Calculated properties

formula & space group & method & result \\
\hline
C₁₂H₂₄Br₂N₆S₃Zn & R3, No. 146 & r2SCAN+rVV10 & magnitude of the S quadrupole coupling constant 36.1 MHz; highest ν_NQR(S) 18.6 MHz \\
AlF₆KLiRb & R-3m, No. 166 & r2SCAN meta-GGA & magnitude of the K quadrupole coupling constant 0.209 MHz; highest ν_NQR(K) 0.104 MHz; lithium electric field gradient (V_zz) 0.058 ×10²¹ V/m²; electric field gradient asymmetry η at the lithium nucleus 0.00; magnitude of the Li quadrupole coupling constant 0.056 MHz; highest ν_NQR(Li) 0.028 MHz \\
GaNbV₄ & Cmmm, No. 65 & r2SCAN meta-GGA & magnitude of the Ga quadrupole coupling constant 5.01 MHz; highest ν_NQR(Ga) 2.63 MHz \\
CsNpS₅Sc & Cmcm, No. 63 & r2SCAN+rVV10 & magnitude of the Sc quadrupole coupling constant 7.24 MHz; highest ν_NQR(Sc) 1.47 MHz \\